First-principles data

AgCu2Sn (P-6m2, #187), (0001) biaxial strain, ε = -0.8%
functional: PET-OMAD-S (machine-learned potential)
energy relative to the unstrained cell: 0.848 meV/atom
mean in-plane stress, positive in tension: -0.990 GPa

Hf3TiO8 (P-4m2, #115), at 16 GPa
functional: DFT (PBE)
change in volume: -7.489 %